First-principles data

reaction TaH3(cyclo[CCHCHCHCH])(Cp)* → TaH3(Cp)* + cyclo[CCHCHCHCH]* on Si-terminated TaSi2(10-12)
functional: RPBE//rev-vdW-DF2
remark: this method puts whole depositions too far uphill; the surface itself rearranges
reaction energy (each species adsorbed separately): -0.78 eV

a-Si₃N₄ with an areal density of 4.3 per nm² for NH₂ and 4.3 per nm² for NH, reaction [C8H17O3P]H* + MoCl5 → [C8H17O3P]MoCl4* + HCl at a full inhibitor layer of octylphosphonic acid (bound by OctPO3H2 + NH2* → PC8H18O3* + NH3; 4.3 per nm²), 1.16 nm² cell
functional: rev-vdW-DF2//r2SCAN+rVV10
remark: not checked against measurements; a chelated product may be lower; its edge-sharing tetrahedra may be unusually reactive; one patch of a glass that a learned potential made; the slab has a lower form
reaction energy (from the separated reactants to the separated products): 2.13 eV

the reaction CHC* → C2* + H* on Al/Rh-terminated RhAl(110)
functional: rev-vdW-DF2
remark: not checked against measurements
reaction energy (each species adsorbed separately): 0.17 eV

H loss from cyclo[CH₂CH₂CH₂CH₂CH₂CH₂]* to the surface, giving cyclo[CH₂CH₂CH₂CH₂CH₂CH]* + H*, on N/Ti-terminated TiN(100)
functional: rev-vdW-DF2
remark: not checked against measurements
reaction energy (each species adsorbed separately): 1.08 eV